Simulation summary

Formula & Space group & System & Functional & Remark & Result \\
\hline
In-Ga-Zn oxide (amorphous, 3:1:2 metal atomic ratio) & - & Zn atom (neighbours O at 1.85, 1.94, 1.99 and 2.28 Å; nearest metal Zn at 2.78 Å; 2.86 Å from the defect) at an O vacancy (charge +2; the missing O was bonded to 1 In, 1 Ga and 2 Zn; nearest metals Zn at 2.6 Å, Zn at 2.9 Å, Ga at 3.1 Å, In at 3.1 Å and In at 3.4 Å) & r2SCAN & such values missed their lab check; a learned potential made the glass; includes a lasting rearrangement of the glass & ⁶⁷Zn quadrupole coupling C_Q (eQV_zz/h) 39.7 MHz; quadrupolar asymmetry parameter η$_Q$ 0.74 \\
the reaction CH* → C* + H* on Si-terminated tetragonal MoSi2(112) & - & - & r2SCAN+rVV10//rev-vdW-DF2 & the same calculation in rev-vdW-DF2 missed its lab check; the surface itself rearranges & barrier height from the adsorbed reactant to the transition state 1.99 eV \\
gas-phase H$_2$ activation by Ru(CO)$_4$ through oxidative addition to yield RuH$_2$(CO)$_4$ & - & - & ωB97M-V on a saddle from the learned potential OrbMol-v2 & not checked against measurements; DFT didn't confirm this saddle & TS electronic energy relative to the isolated reactants (singlet surface, step 1 of 2) -9.7 kJ mol⁻¹; TS electronic energy relative to the isolated reactants (singlet surface, step 2 of 2) -69.7 kJ mol⁻¹ \\
bixbyite In2O3 & Ia-3 & S on O's site, neutral, 1e20 defects/cm³, 300 K, relaxation-time approximation & r2SCAN + T-matrix and Boltzmann transport & this method missed its lab check & phonon frequency at 50% thermal conductivity accumulation 1.4 THz; Λ$_{ph}$ at 50% cumulative κ$_{ph}$ 130 nm \\
amorphous In-Ga-Zn oxide (In:Ga:Zn = 2:1:3) & - & Zn atom (bonded to 4 O; 3.41 Å from the defect) at an O vacancy holding one H (charge -1; as H on metal; the missing O was bonded to 2 In and 1 Zn; nearest metals Zn at 1.8 Å, In at 2.1 Å, In at 2.3 Å, In at 3.3 Å and In at 3.4 Å) & HSE06 on r2SCAN geometries & such values missed their lab check; a learned potential made the glass; metals trap two of the electrons, and in HSE06 such forms are almost never as stable as charge +1; includes a lasting rearrangement of the glass & ⁶⁷Zn quadrupole coupling C_Q (eQV_zz/h) 21.0 MHz \\
formation of cyclo[CH$_2$CH$_2$CHCHCH]* and H* from cyclo[CH$_2$CH$_2$CH$_2$CHCH]* on the NiAl(110) facet with Al/Ni termination & - & - & optB88-vdW//rev-vdW-DF2 & the same calculation in rev-vdW-DF2 missed its lab check & barrier height from the adsorbed reactant to the transition state 1.24 eV; transition-state energy relative to the gas-phase reactant 0.65 eV \\
gaseous TiMeF & - & name: fluoro(methyl)titanium & binary-encounter-Bethe (BEB) theory on Hartree-Fock orbitals with an ωB97M-V threshold & not checked against measurements; Hartree-Fock's electronic state may differ from DFT's & peak electron-impact total ionization cross section (TICS) 7.77 Å²; E(σ$_{max}$) for electron-impact ionization 82 eV \\
Al(N(CH$_3$)$_2$)3F* → Al(N(CH$_3$)$_2$)2F* + N(CH$_3$)$_2$* on the Al/Rh-terminated RhAl(110) surface & - & - & rev-vdW-DF2 & this method missed its lab check; DFT didn't follow the whole path & barrier height from the adsorbed reactant to the transition state 0.46 eV \\
amorphous Al3O3N & - & reaction Al-O + H2O → Al-OH + H-O of one molecule with one Al-O bond, lowest found in a search over such bonds & r2SCAN+rVV10 & barely checked against measurements; a learned potential made the glass; probably about 0.2 eV too low, to judge by coupled cluster on molecules; the search is unsure in glasses with a metal; the molecule may have easier ways to react; a higher saddle may lie on the way & relative TS energy ΔE$_{TS}$ (w.r.t. the gas-phase reactant and guest-free glass) 0.02 eV \\
fluorine at the coincidence-lattice interface of molybdenum (110) with the nitrogen-terminated (111) face of TiN & - & 0.98 nm² of interface per solute atom, surface cell ratio 14:13, relative rotation 0.8°, residual TiN strain 0.2% / -2.7% & r2SCAN & not checked against measurements; an idealized interface, with no sites tried inside the TiN; the fracture surfaces are metastable & free-surface segregation energy of a solute from a substitutional site in bulk Mo to the TiN fracture surface (negative if bound) -5.11 eV \\
wurtzite AlN doped with 4.17% B on the cation sites & - & (0001) film, equibiaxial strain 0%, one SQS realization, cell contents Al$_{46}$B$_2$N$_{48}$ & r2SCAN & not checked against measurements & ε$_⊥$(0) relative to c at fixed strain 8.01; ε$_{zz}$ (static, z ∥ c) at constant strain 9.35 \\
a-SiO$_2$ surface, OH coverage 4.1 nm⁻² & - & reaction O-H* + O-Zr(NEtMe)3* → (O)2Zr(NEtMe)2* + HNEtMe (later ligand exchange; following O-H* + Zr(NEtMe)4 → O-Zr(NEtMe)3* + HNEtMe; the grafted Zr is bonded to one O of the surface), 1.45 nm² supercell & rev-vdW-DF2//r2SCAN+rVV10 & not checked against measurements; one patch of a glass that a learned potential made & reaction energy to the separated products at the best site found -0.14 eV \\
calcium-doped ZrO$_2$, monoclinic P21/c polymorph, 3.12% cation-site substitution, 1.56% of O sites vacant as compensation & - & epitaxially strained to the (001) plane of the polar phase at +3% biaxial strain, in its own lowest-energy orientation, single Zr$_{31}$CaO$_{63}$ SQS & r2SCAN+rVV10 & not checked against measurements & direction-averaged clamped-strain static permittivity 19.9; clamped static ε$_⊥$ with the long axis and the twofold axis in-plane 21.7; orientationally averaged ε$_∞$ 4.79; lowest principal static κ at fixed strain 16.9; intermediate principal component of the static permittivity tensor (clamped) 21.0; maximum principal static dielectric constant, strain-clamped 21.8 \\
clean Ru(0001) & - & inhibitor layer of benzoic acid (bound by PhCOOH → C7H5O2* + ½ H2), surface cell area 1.57 nm² & optB88-vdW//r2SCAN+rVV10 & r2SCAN+rVV10 missed its lab check on layers' densities and losses & reaction energy per additional molecule on increasing the coverage from 0 to 0.6 nm⁻² -2.83 eV; reaction energy per additional molecule on increasing the coverage from 0.6 to 1.3 nm⁻² -2.85 eV; reaction energy per additional molecule on increasing the coverage from 1.3 to 1.9 nm⁻² -2.91 eV; reaction energy per additional molecule on increasing the coverage from 1.9 to 2.5 nm⁻² -1.15 eV \\
clean (110) surface of InAs & - & reaction Ga(CH3)3(g) → Ga(CH3)2* + CH3* (dissociative adsorption; Ga(CH3)2 goes to the As atom and CH3 to the In atom) at two bonded surface atoms (bare In and bare As), 1.57 nm² supercell & r2SCAN+rVV10 & - & Bader atomic charge Q(As) of the reacting atom in the transition-state structure -0.93 e; Bader atomic charge Q(In) of the reacting atom in the transition-state structure 0.90 e; Bader atomic charge Q(Ga) of the reacting atom in the transition-state structure 1.21 e; Bader atomic charge Q(C) of the reacting atom in the transition-state structure -0.48 e \\
2H-tungsten(IV) selenide & P6$_3$/mmc & Au substitutional on W & DD-RSH-CAM & spin-orbit coupling matters here, and is left out; less sure for a partly filled d or f shell; a charge may not be stable & transition level ε(−2/−1) measured from the VBM 1.27 eV; transition level ε(−2/−1) measured down from the CBM 0.24 eV \\
Si(100)-(2×1) passivated with one H per dimer atom (two per dimer) & - & etch step (*Si)2SiCl2 + HCl(g) → (*Si)SiCl3 + *SiH (HCl breaking the Si-Si back bond; once the site has reacted with 1 HCl), 1.18 nm² supercell & transition-state theory on HSE06-D3(BJ)//r2SCAN+rVV10 & r2SCAN+rVV10 missed its lab check on barriers; a higher saddle may lie on the way; a lower path may exist; other bonds change too & log10 of the rate per empty site in s⁻¹ for gas-phase reactant at 1 Torr crossing the barrier at 25 °C -25.4; log10 of the rate per empty site in s⁻¹ for gas-phase reactant at 1 Torr crossing the barrier at 250 °C -13.2; log10 of the rate per empty site in s⁻¹ for gas-phase reactant at 1 Torr crossing the barrier at 600 °C -6.6; base-10 logarithm of the forward rate constant in s⁻¹ at 25 °C, with the adsorbed state as the initial state -19.6; base-10 logarithm of the forward rate constant in s⁻¹ at 250 °C, with the adsorbed state as the initial state -6.1 \\
oxygen vacancy in amorphous mixed In–Zn oxide, metal ratio In:Zn = 1:3 & - & sample #6, 153 atoms & r2SCAN & a learned potential made the glass; not checked against measurements & ⟨E⟩ over all locally relaxed O sites minus E of the most stable configuration found, charge state +2 1.80 eV; σ$_E$ over all O sites (q = +2, each only locally relaxed) 0.68 eV \\
bare anatase TiO$_2$(101) & - & reaction Ti* + 4 Hacac(g) → Ti vacancy holding 4 H + Ti(acac)4(g) at a top Ti atom (originally bonded to 5 O), 1.55 nm² supercell & rev-vdW-DF2//r2SCAN+rVV10 & r2SCAN+rVV10 missed its lab check on which materials etch & overall reaction energy, normalised to the number of atoms removed -0.51 eV \\
aqueous-phase oxidation of Ge(OH)$_3$-SnH$_3$ (a model cluster for GeSn) with H$_2$O$_2$ at the Ge-Sn bond & - & explicit solvation by 3 extra H2O, etchant conc. 1 M, nonconcerted oxidation, alternate mechanism to the lowest found & ωB97M-V/SMD//B3LYP-D4 & this method missed its lab check & Gibbs free energy barrier at 25 °C (largest rise from the reactants or any preceding minimum) 130.6 kJ mol⁻¹ \\
o-hafnium(IV) oxide & Pca2$_1$ & Si–F defect pair ($\mathrm{Si_{Hf}}$–$\mathrm{F_{O}}$), most stable geometry for each charge state & HSE06 & not checked against measurements & lowest eigenvalue of the elastic dipole tensor in charge state -1, with the Fermi level at the VBM (positive for lattice expansion) 8.9 eV; intermediate principal value of the force dipole tensor (elastic dipole, positive for dilation of the crystal) in the -1 charge state, E$_F$ at the valence band top 12.4 eV; largest elastic dipole eigenvalue at charge -1, Fermi energy at the valence-band maximum (positive if the lattice expands) 18.2 eV \\
reaction cyclo[C(CH2CH3)(O)CHCHCHCHCH]* → PhEt* + O* on Mo(110) & - & PhEt: ethylbenzene & harmonic transition-state theory on optB88-vdW//rev-vdW-DF2 & the same calculation in rev-vdW-DF2 missed its lab check on barriers & lg(k$_{fwd}$/s⁻¹) at 200 °C 12.1; lg(k$_{fwd}$/s⁻¹) at 300 °C 12.3; lg(k$_{fwd}$/s⁻¹) at 400 °C 12.4; log10(k$_{rev}$/s⁻¹) at 300 °C, per site at unit coverages -5.0 \\
Re2P & Pnma & r2SCAN structure, axes b < a < c & LAK & - & ρλ along the a axis at constant λ 17.6 ×10⁻¹⁶ Ω m²; (ρ₀λ)_b, constant mean free path 12.5 ×10⁻¹⁶ Ω m²; (ρ₀λ)_c, constant mean free path 11.2 ×10⁻¹⁶ Ω m²; ρ×λ figure of merit (constant mean free path, from the isotropic average of the conductivity tensor) 13.3 ×10⁻¹⁶ Ω m² \\
a 3-layer stack of MoS2 in AbA CaC AbA stacking & - & sites lettered from the bottom, anions in capitals & HSE06 on r2SCAN+rVV10 geometries & not checked against measurements & proportion of the conduction-band-edge state localised in layer 2 from the bottom 100 %; proportion of the conduction-band-edge state localised in layer 3 from the bottom 0.00 % \\
D022 Al3Hf(112) roughened by 0.5 monolayer of its own atoms on random lattice sites & - & mean of 2 samples, 116 Å² surface cell & r2SCAN & not checked against measurements & k∥-conserving fraction of electron reflection 0.36; fraction of electrons reflected into a different band 0.33 \\
the gas-phase reaction TiF → Ti + F & - & - & r2SCAN-D4//PBE0-D3(BJ) & a ground state's spin is unsure & BDE_298 628.4 kJ mol⁻¹ \\
reduced-density amorphous InGaZnO$_4$ (ρ = 5.24 g cm⁻³) & - & O atom (of a hydroxyl; neighbours Zn at 2.11 Å (which has 4 O), In at 2.28 Å (6 O), In at 2.37 Å (6 O); H at 0.975 Å; 0.97 Å from the defect) at interstitial H (charge +1; as a hydroxyl; nearest metals Zn at 2.5 Å, Zn at 2.5 Å, In at 2.8 Å, In at 2.8 Å and Ga at 2.9 Å) & LAK on r2SCAN geometries & such values missed their lab check; a learned potential made the glass; includes a lasting rearrangement of the glass & ¹⁷O NMR quadrupolar coupling parameter C_Q -6.24 MHz; quadrupolar asymmetry parameter η$_Q$ 0.35 \\
the gas-phase oxidative addition Ir(acac)(CO)2 + SiH2Cl2 → IrH(SiHCl2)(acac)(CO)2 & - & acac: acetylacetonate & ωB97M-V//ωB97X-D3(BJ) & this method missed its lab check on activation energies & singlet TS enthalpy relative to isolated reactants (T = 298 K) 46.4 kJ mol⁻¹ \\
pair of neutral H and Br atoms in vacuum & - & lowest state found, referenced to the free atoms & scalar-relativistic ωB97M-V & not checked against measurements & E$_{int}$ at R = 0.6 Å 47.77 eV; E$_{int}$ at R = 0.7 Å 26.32 eV; E$_{int}$ at R = 0.8 Å 13.37 eV; E$_{int}$ at R = 0.9 Å 5.599 eV; E$_{int}$ at R = 1 Å 1.001 eV; E$_{int}$ at R = 1.1 Å -1.642 eV \\
one H2O molecule on free-standing monolayer h-BN with a divacancy & - & - & r2SCAN+rVV10 & r2SCAN+rVV10 missed its lab check on the few such cases measured; the molecule can also react with the sheet & physisorption energy E$_{phys}$ (negative if exothermic) -0.272 eV \\
gas-phase reaction SiH2I2 → SiHI2 + H & - & - & a collision-limit estimate on PBE0-D3(BJ) with Lindemann falloff & not checked against measurements & log10 of the upper limit to the rate constant in s⁻¹ at 300 °C in 100 Pa of N$_2$ -16.4 \\
one gold atom on an unsupported 1H-phase NbS$_2$ monolayer with one sulfur vacancy on the upper side & - & at its adsorption site for approach from above & rev-vdW-DF2 & - & Bader charge of Au -0.36 e; Hirshfeld atomic spin moment, Au 0.00 Bohr magnetons; net magnetic moment (spin) 0 Bohr magnetons; shortest Au-Nb distance 2.77 angstrom \\